A Co_{Cd} center in sphalerite-type cadmium telluride was studied in r²SCAN+rVV10 with HSE06 band edges, where its number of unpaired electrons per defect of charge 0 equals 3 and its number of unpaired electrons per defect of charge -1 equals 2.

Within DFT-r2SCAN, a configurationally random alloy of Gd₂Ti₁.₇₅Sn₀.₂₅O₇ (space group Fd3̄m) is found to have an enthalpy of mixing of 2.0 meV/atom, a regular solution parameter Ω of 0.100 eV per shared site, a net spin moment m_s of 0.00 μB per atom, a ρ of 6.73 g cm⁻³ and a departure of the cell volume from Vegard's law (positive if larger) of 0.0 %.

A Ndᵢ center in neodymium metaborate (space group C2/c) was studied in DFT-HSE06 (remark: 4f levels left out), where its (+3/+2) CTL above the VBM equals 4.11 eV, its (+3/+2) CTL below the CBM equals 3.27 eV, its (0/-1) CTL above the VBM equals 6.20 eV, its (0/-1) CTL below the CBM equals 1.18 eV, its (-1/-2) CTL above the VBM equals 6.33 eV and its (-1/-2) CTL below the CBM equals 1.05 eV.

Within r²SCAN+rVV10 with HSE06 band edges, an Al_{Zn} center in Zn₃In₂Se₆ (space group R3) (under the most favorable growth conditions for the defect) is found to have a formation energy in the +1 charge state with the Fermi level at the valence band maximum of -1.10 eV, a formation energy in the 0 charge state with the Fermi level at the valence band maximum of 0.76 eV and a formation energy in the -1 charge state with the Fermi level at the valence band maximum of 3.35 eV.